Computed values

Calculations on a nearest-neighbor N_O–Ti_Mg pair in magnesium oxide (charge -1, spin 1, about C2 symmetry, nucleus: N with 5 Mg at 2.05 to 2.07 Å and 1 Ti at 2.08 Å, part of the defect, 2.08 Å from the atom with the most spin) with HSE06 yield a net p spin on the atom (in its PAW sphere) of 0.001 electrons.